Within HSE06 (partly with r2SCAN force constants) + T-matrix and Boltzmann transport, silver substituting for indium (Ag$_\text{In}$) in cubic indium oxide (In site with C2 symmetry, neutral charge state, defect concentration 1 × 10²⁰ cm⁻³) (remark: the same calculation in r2SCAN missed its lab check; the change in the bonds probably reaches beyond the atoms calculated) is found to have a relative decrease in lattice thermal conductivity κ$_{L}$ at room temperature of 4.5 % and an added lattice thermal resistivity Δ(1/κ$_{L}$) at room temperature of 3.7 m K/kW.
Within HSE06 (partly with r2SCAN force constants) + T-matrix and Boltzmann transport, zinc substituting for silicon (Zn$_\text{Si}$) in 4H-silicon carbide (4H phase, 1×10²⁰ cm⁻³ defects on Si h sites, charge state -2, without free-carrier scattering, orientationally averaged) (remark: the same calculation in r2SCAN missed its lab check on dopants that give free carriers; the defect's scattering is probably a little low; from a small supercell, whose images affect the defect strongly) is found to have a relative decrease in lattice thermal conductivity κ$_{L}$ at room temperature of 55 % and an added lattice thermal resistivity Δ(1/κ$_{L}$) at room temperature of 2.6 m K/kW.
Within r2SCAN + T-matrix and Boltzmann transport, cadmium substituting for aluminum (Cd$_\text{Al}$) in alpha-alumina (R$\bar{3}$c) (direction-averaged, q = -1, n$_{def}$ = 1e20 cm⁻³, carrier-phonon scattering not included) (remark: this method missed its lab check on dopants that give free carriers; the defect's scattering is probably a little low; may not be converged in the phonon mesh) is found to have a relative decrease in lattice thermal conductivity κ$_{L}$ at room temperature of 29 % and an added lattice thermal resistivity Δ(1/κ$_{L}$) at room temperature of 10 m K/kW.
Tin substituting for aluminum (Sn$_\text{Al}$) in 2H-aluminum nitride (direction-averaged, q = +1, n$_{def}$ = 1e20 cm⁻³, carrier-phonon scattering not included) was studied in r2SCAN + T-matrix and Boltzmann transport (remark: this method missed its lab check on dopants that give free carriers; the defect's scattering is probably a little low), where its relative decrease in lattice thermal conductivity κ$_{L}$ at room temperature equals 60 % and its added lattice thermal resistivity Δ(1/κ$_{L}$) at room temperature equals 4.4 m K/kW.
Interstitial nickel (Ni$_\text{i}$) in boron nitride (BN) (F$\bar{4}$3m) (charge q = 0, n$_{def}$ = 1×10²⁰ cm⁻³) was studied in HSE06 (partly with r2SCAN force constants) + T-matrix and Boltzmann transport (remark: the same calculation in r2SCAN missed its lab check), where its relative decrease in lattice thermal conductivity κ$_{L}$ at room temperature equals 75 % and its added lattice thermal resistivity Δ(1/κ$_{L}$) at room temperature equals 3.3 m K/kW.
Within PBEsol (partly with r2SCAN force constants) + T-matrix and Boltzmann transport, a vacant N lattice site in wurtzite gallium nitride (P6$_{3}$mc) (direction-averaged, q = +1, n$_{def}$ = 1e20 cm⁻³, carrier-phonon scattering not included) (remark: the same calculation in r2SCAN missed its lab check on dopants that give free carriers; the defect's scattering is probably a little low; a lower structure may have been missed; this charge state may not be the stable one) is found to have a relative decrease in lattice thermal conductivity κ$_{L}$ at room temperature of 60 % and an added lattice thermal resistivity Δ(1/κ$_{L}$) at room temperature of 6.7 m K/kW.
Within r2SCAN + T-matrix and Boltzmann transport, interstitial hydrogen (H$_\text{i}$) in indium gallium zinc oxide (ZnInGaO$_{4}$) (R3m) (modeled as ordered, 1 x 10^20 defects per cm^3 of charge +1, ignoring phonon scattering by free carriers, mean over all directions) (remark: this method missed its lab check on dopants that give free carriers; the defect's scattering is probably a little low; the real, disordered material conducts heat much less well; probably a little high, from the phonon mesh; rough, as an atom is too loosely held to be harmonic) is found to have a relative decrease in lattice thermal conductivity κ$_{L}$ at room temperature of 24 % and an added lattice thermal resistivity Δ(1/κ$_{L}$) at room temperature of 13 m K/kW.
Cu on Al's site in AlSb (F-43m) (charge -2, no free-carrier scattering, 1e20 defects/cm³) was studied in HSE06 (partly with r2SCAN force constants) + T-matrix and Boltzmann transport (remark: the same calculation in r2SCAN missed its lab check on dopants that give free carriers; the defect's scattering is probably a little low), where its relative decrease in lattice thermal conductivity κ$_{L}$ at room temperature equals 48 % and its added lattice thermal resistivity Δ(1/κ$_{L}$) at room temperature equals 13 m K/kW.
Within HSE06 (partly with r2SCAN force constants) + T-matrix and Boltzmann transport, interstitial argon (Ar$_\text{i}$) in diamond cubic silicon (charge q = 0, n$_{def}$ = 1×10²⁰ cm⁻³) (remark: the same calculation in r2SCAN missed its lab check) is found to have a relative decrease in lattice thermal conductivity κ$_{L}$ at room temperature of 46 % and an added lattice thermal resistivity Δ(1/κ$_{L}$) at room temperature of 5.0 m K/kW.
Within HSE06 (partly with r2SCAN force constants) + T-matrix and Boltzmann transport, Ga on C's site in C (Fd-3m) (charge -1, no free-carrier scattering, 1e20 defects/cm³) (remark: the same calculation in r2SCAN missed its lab check on dopants that give free carriers) is found to have a relative decrease in lattice thermal conductivity κ$_{L}$ at room temperature of 76 % and an added lattice thermal resistivity Δ(1/κ$_{L}$) at room temperature of 1.2 m K/kW.
Within HSE06 (partly with r2SCAN force constants) + T-matrix and Boltzmann transport, chromium substituting for boron (Cr$_\text{B}$) in c-boron phosphide (defect conc. 1E20/cm³, zero charge, 3 unpaired e⁻) (remark: the same calculation in r2SCAN missed its lab check; leaves out scattering by the defect's spin or reorientation; rough, as its electronic state depends on the k-points; rough, as an atom is too loosely held to be harmonic) is found to have a relative decrease in lattice thermal conductivity κ$_{L}$ at room temperature of 84 % and an added lattice thermal resistivity Δ(1/κ$_{L}$) at room temperature of 9.7 m K/kW.
Within PBEsol (partly with r2SCAN force constants) + T-matrix and Boltzmann transport, Mn on Ga's site in zinc-blende GaAs (F-43m) (charge -1, 5 unpaired electrons, no free-carrier scattering, 1e20 defects/cm³) (remark: the same calculation in r2SCAN missed its lab check on dopants that give free carriers; the defect's scattering is probably a little low; leaves out scattering by the defect's spin or reorientation) is found to have a relative decrease in lattice thermal conductivity κ$_{L}$ at room temperature of 29 % and an added lattice thermal resistivity Δ(1/κ$_{L}$) at room temperature of 11 m K/kW.
Arsenic substituting for gallium (As$_\text{Ga}$) in monoclinic gallium oxide (1×10²⁰ defects per cm³ on octahedral gallium sites, each of charge +2, ignoring scattering by free electrons and holes, mean over crystal directions) was studied in PBEsol (partly with r2SCAN force constants) + T-matrix and Boltzmann transport (remark: the same calculation in r2SCAN missed its lab check on dopants that give free carriers; the defect's scattering is probably a little low; probably a little high, from the phonon mesh), where its relative decrease in lattice thermal conductivity κ$_{L}$ at room temperature equals 7.4 % and its added lattice thermal resistivity Δ(1/κ$_{L}$) at room temperature equals 4.7 m K/kW.
Within PBEsol (partly with r2SCAN force constants) + T-matrix and Boltzmann transport, antimony substituting for phosphorus (Sb$_\text{P}$) in zinc blende gallium phosphide (F$\bar{4}$3m) (charge q = 0, n$_{def}$ = 1×10²⁰ cm⁻³) (remark: the same calculation in r2SCAN missed its lab check) is found to have a relative decrease in lattice thermal conductivity κ$_{L}$ at room temperature of 60 % and an added lattice thermal resistivity Δ(1/κ$_{L}$) at room temperature of 15 m K/kW.
Boron substituting for hafnium (B$_\text{Hf}$) in monoclinic hafnium oxide (P2$_{1}$/c) (q = -1, B relaxed off-site to a vacancy–interstitial-like geometry, no electron–phonon scattering, defect density 1e20 cm⁻³, isotropic average) was studied in PBEsol (partly with r2SCAN force constants) + T-matrix and Boltzmann transport (remark: the same calculation in r2SCAN missed its lab check on dopants that give free carriers; the defect's scattering is probably a little low; the host's anharmonic force constants fit less well than usual), where its relative decrease in lattice thermal conductivity κ$_{L}$ at room temperature equals 25 % and its added lattice thermal resistivity Δ(1/κ$_{L}$) at room temperature equals 26 m K/kW.
Zirconium substituting for zinc (Zr$_\text{Zn}$) in B4 zinc oxide (direction-averaged, q = +2, n$_{def}$ = 1e20 cm⁻³, carrier-phonon scattering not included) was studied in HSE06 (partly with r2SCAN force constants) + T-matrix and Boltzmann transport (remark: the same calculation in r2SCAN missed its lab check on dopants that give free carriers; the defect's scattering is probably a little low; the change in the bonds probably reaches beyond the atoms calculated), where its relative decrease in lattice thermal conductivity κ$_{L}$ at room temperature equals 38 % and its added lattice thermal resistivity Δ(1/κ$_{L}$) at room temperature equals 11 m K/kW.
S on N's site in β-Si3N4 (P63/m) (2c (on the threefold axis) N site, charge +1, no free-carrier scattering, 1e20 defects/cm³, averaged over directions) was studied in r2SCAN + T-matrix and Boltzmann transport (remark: this method missed its lab check on dopants that give free carriers; the defect's scattering is probably a little low; this method makes the pure crystal's conductivity far too high; a defect's relative effect may be much too large), where its relative decrease in lattice thermal conductivity κ$_{L}$ at room temperature equals 39 %.
Fluorine substituting for phosphorus (F$_\text{P}$) in zinc blende indium phosphide (zero net charge, vacancy-interstitial-type complex with fluorine off-center, concentration 1x10^20 cm^-3) was studied in r2SCAN + T-matrix and Boltzmann transport (remark: this method missed its lab check; rough, as an atom is too loosely held to be harmonic), where its relative decrease in lattice thermal conductivity κ$_{L}$ at room temperature equals 77 % and its added lattice thermal resistivity Δ(1/κ$_{L}$) at room temperature equals 52 m K/kW.
Interstitial sodium (Na$_\text{i}$) in diamond-cubic germanium (Fd$\bar{3}$m) (1E20 defects/cc, defect charge +1, free-carrier scattering off) was studied in HSE06 (partly with r2SCAN force constants) + T-matrix and Boltzmann transport (remark: the same calculation in r2SCAN missed its lab check on dopants that give free carriers), where its relative decrease in lattice thermal conductivity κ$_{L}$ at room temperature equals 22 % and its added lattice thermal resistivity Δ(1/κ$_{L}$) at room temperature equals 4.3 m K/kW.
Within r2SCAN + T-matrix and Boltzmann transport, Ga on Si's site in zinc-blende GeSi (F-43m) (ordered model, charge -1, no free-carrier scattering, 1e20 defects/cm³) (remark: this method missed its lab check on dopants that give free carriers; the real, disordered material conducts heat much less well) is found to have a relative decrease in lattice thermal conductivity κ$_{L}$ at room temperature of 43 % and an added lattice thermal resistivity Δ(1/κ$_{L}$) at room temperature of 5.9 m K/kW.
Phosphorus substituting for oxygen (P$_\text{O}$) in rock salt magnesium oxide (neutral charge state, 1 unpaired electron, defect concentration 1 × 10²⁰ cm⁻³) was studied in PBEsol (partly with r2SCAN force constants) + T-matrix and Boltzmann transport (remark: the same calculation in r2SCAN missed its lab check; leaves out scattering by the defect's spin or reorientation; the change in the bonds probably reaches beyond the atoms calculated; sensitive to a small gap between the defect's levels), where its relative decrease in lattice thermal conductivity κ$_{L}$ at room temperature equals 41 % and its added lattice thermal resistivity Δ(1/κ$_{L}$) at room temperature equals 13 m K/kW.
Within PBEsol (partly with r2SCAN force constants) + T-matrix and Boltzmann transport, hydrogen substituting for oxygen (H$_\text{O}$) in rutile tin dioxide (P4$_{2}$/mnm) (direction-averaged, q = +1, n$_{def}$ = 1e20 cm⁻³, carrier-phonon scattering not included) (remark: the same calculation in r2SCAN missed its lab check on dopants that give free carriers; the defect's scattering is probably a little low; rough, as a distortion around the defect is nearly unstable) is found to have a relative decrease in lattice thermal conductivity κ$_{L}$ at room temperature of 31 % and an added lattice thermal resistivity Δ(1/κ$_{L}$) at room temperature of 12 m K/kW.
Fluorine substituting for nitrogen (F$_\text{N}$) in hexagonal indium nitride (direction-averaged, q = +2, n$_{def}$ = 1e20 cm⁻³, carrier-phonon scattering not included) was studied in HSE06 (partly with r2SCAN force constants) + T-matrix and Boltzmann transport (remark: the same calculation in r2SCAN missed its lab check on dopants that give free carriers; the defect's scattering is probably a little low), where its relative decrease in lattice thermal conductivity κ$_{L}$ at room temperature equals 57 % and its added lattice thermal resistivity Δ(1/κ$_{L}$) at room temperature equals 9.9 m K/kW.